Simulation summary

FeN (space group I4/mmm) by LDA → electronic DOS in a window of about ±0.4 eV centered on the Fermi energy 1.246 states/eV per atom, max. atomic spin moment ms 1.490 Bohr magnetons
Ga2Al3Bi5 (space group I-4m2) by PBEsol → lowest ω_opt(Γ) (< 0 if imaginary) 31.20 cm⁻¹
Ag2CuSnS4 (space group I-4) by PBEsol → ρ(300 K) 47.4 uOhm cm
BaSrAl2Ga2O8 (space group P-3), -0.5% biaxial strain in the (0001) plane by DD-RSH-CAM → theoretical Eg^dir 7.542 eV
pyrite-type OsO2 by r²SCAN → incompressibility 342 GPa
Nb5Hf (space group C2/m) by r²SCAN → lowest ω_opt(Γ) (< 0 if imaginary) 89.19 cm⁻¹
WC-type ZrS, (10-10) in-plane biaxial strain of -2% by GFN1-xTB (tight binding) → lowest ω_opt(Γ) (< 0 if imaginary) 187.7 cm⁻¹
Pd3Ir3GeSi2 (space group P-6) by PBEsol → electronic DOS in a window of about ±0.2 eV centered on the Fermi energy 0.674 states/eV per atom, Hill-averaged shear modulus GH 62.82 GPa, E_Hill 172.8 GPa, elastic tensor component C11 326.6 GPa, elastic tensor component C12 229.5 GPa, elastic tensor component C13 186.4 GPa
Mo2C (space group R-3m) by LDA → electronic DOS in a window of about ±0.2 eV centered on the Fermi energy 0.540 states/eV per atom, Fermi-surface average of vF 5.540 10⁵ m/s
Hg7Se6Te (space group R3m), at the lattice parameters of Cd7Se6Te by r²SCAN (remark: without LO-TO splitting) → highest Γ-point phonon frequency 180 cm⁻¹
LaZrN2 (space group R-3m) by r²SCAN → (ρλ)_ab 13.58 10⁻¹⁶ Ω m², ρ0λ along c 13.62 10⁻¹⁶ Ω m²
Nb4Rh4Bi3Sb (space group P-43m) by LDA → electronic DOS in a window of about ±0.4 eV centered on the Fermi energy 1.176 states/eV per atom, max. atomic spin moment ms 0.001 Bohr magnetons
GeSb2S2Te2 (space group R3m) by rVV10 → volume per atom 28.4 Å3/atom
Li3Cl2At (space group Imm2) by r²SCAN → volume per atom 24.9 Å3/atom
Sc2Co3Ga (space group R-3m), ε_[1-100] = +1%, uniaxial by PET-OMat-S (machine-learned potential) → strain energy Es 0.577 meV per atom, tension-positive uniaxial stress 1.322 GPa
MgPd2Ga (space group P4/mmm) by PBEsol → electronic DOS in a window of about ±0.2 eV centered on the Fermi energy 0.452 states/eV per atom, Fermi-surface average of vF 6.166 10⁵ m/s, Hill-averaged shear modulus GH 39.38 GPa, E_Hill 107.8 GPa, elastic tensor component C11 193.4 GPa, elastic tensor component C12 88.56 GPa